[DFT-r2SCAN] InBiS, I substituting for S in a sheet, 1 in 12: a-axis lattice constant = 4.125 angstrom, unit-cell parameter b = 7.980 angstrom, thickness between the outermost atoms = 3.813 angstrom, average nearest-neighbor distance at the 3-coordinate dopant site = 3.153 angstrom, per-atom area change ΔA/A0 = 1.331 %
[DFT-r2SCAN] Hf2Zr2C3O (R-3m), N_O defect, 1 in 4: a-axis lattice constant = 3.294 angstrom, cell length c = 32.13 angstrom, average nearest-neighbor distance at the 6-coordinate dopant site = 2.351 angstrom, relative variation of the volume per atom = -0.087 %
[DFT-r2SCAN] CoPt3Ni2Al6 (C2/m) (remark: not the ground state): a-axis lattice constant = 7.278 angstrom, unit-cell parameter b = 12.64 angstrom, cell length c = 4.216 angstrom
[DFT-PBEsol] UO2Br, 2D sheet: a-axis lattice constant = 3.967 angstrom, unit-cell parameter b = 4.111 angstrom, average nearest-neighbor distance = 2.298 angstrom, thickness between the outermost atoms = 7.428 angstrom, mean bond length at the Br site for 3-fold coordination = 2.950 angstrom
[DFT-r2SCAN] zinc-blende InP (F-43m): a-axis lattice constant = 5.905 angstrom, density = 4.704 g/cm^3, average nearest-neighbor distance = 2.557 angstrom, mean bond length at the P site for 4-fold coordination = 2.557 angstrom; vs measured: a = 5.869 Å (zincblende, table headed low temperature), density 4.79 g/cm³ (cubic)
[DFT-r2SCAN] Zr5Si3 (P-31m), Ge_Si defect, 1 in 18: a-axis lattice constant = 8.003 angstrom, cell length c = 5.570 angstrom, average nearest-neighbor distance at the 11-coordinate dopant site = 2.950 angstrom, relative variation of the volume per atom = 0.169 %
[DFT-r2SCAN] Ta5C2N3 (Cm): a-axis lattice constant = 7.714 angstrom, unit-cell parameter b = 2.981 angstrom, cell length c = 10.04 angstrom
[DFT-HSE06] Ga2SiS (I-42d): a-axis lattice constant = 5.547 angstrom, density = 3.825 g/cm^3, mean bond length at the S site for 4-fold coordination = 2.448 angstrom
[DFT-r2SCAN] Ti2Rh (I4/mmm), Zn_Rh defect, 1 in 9: a-axis lattice constant = 3.053 angstrom, cell length c = 9.843 angstrom, average nearest-neighbor distance at the 8-coordinate dopant site = 2.691 angstrom, relative variation of the volume per atom = 0.591 %
[DFT-HSE06] HfAsO4F (C2/m): a-axis lattice constant = 8.818 angstrom, unit-cell parameter b = 6.674 angstrom, cell length c = 6.427 angstrom
[DFT-r2SCAN] CoNi2Si6 (C2/m): a-axis lattice constant = 5.337 angstrom, unit-cell parameter b = 5.339 angstrom, cell length c = 8.455 angstrom
[DFT-r2SCAN] AgCuNiSn (R-3m): a-axis lattice constant = 4.385 angstrom, cell length c = 21.50 angstrom
[DFT-r2SCAN] Mg7AgSi4 (Cm), middle pair: a-axis lattice constant = 13.94 angstrom, unit-cell parameter b = 8.277 angstrom, cell length c = 10.54 angstrom, minimum Ag–Ag separation = 2.969 angstrom
[DFT-r2SCAN] Hg2AsCl2 (C2/m): a-axis lattice constant = 14.10 angstrom, unit-cell parameter b = 8.298 angstrom, cell length c = 9.000 angstrom
[DFT-r2SCAN] Sr2ZnTe2F2 (P-4m2), Co_Zn defect, 1 in 4: a-axis lattice constant = 4.239 angstrom, cell length c = 9.308 angstrom, average nearest-neighbor distance at the 4-coordinate dopant site = 2.618 angstrom, relative variation of the volume per atom = -0.463 %
[DFT-r2SCAN] Y6C2PS3 (C2/m), Si_C defect, 1 in 6: a-axis lattice constant = 6.678 angstrom, unit-cell parameter b = 11.54 angstrom, cell length c = 6.789 angstrom, average nearest-neighbor distance at the 6-coordinate dopant site = 2.754 angstrom, relative variation of the volume per atom = 2.563 %